Calculated properties

| Formula | System | Method | Remark | Common logarithm of the rate coefficient for the reverse process (per second) at 250 °C |
|---|---|---|---|---|
| clean W(110) surface | reaction Mo(MeCp)(CO)2(NO) → Mo(MeCp)(CO)(NO)* + CO* (Mo(MeCp)(CO)2(NO) = dicarbonyl(methylcyclopentadienyl)(nitrosyl)molybdenum) at a full inhibitor layer of (dimethylamino)trimethylsilane (bound by SiMe3(NMe2) → SiC5H14N* + ½ H2; 2.0 per nm²), supercell area 1.48 nm², p_gas = 10 Pa | transition-state theory on r²SCAN+rVV10 | not checked against measurements; from a constrained structure, not a true saddle; other bonds change too; the inhibitors move aside, over an unknown barrier; the top may be a constrained point on the way into the layer; with estimated vibrations | -62.7 |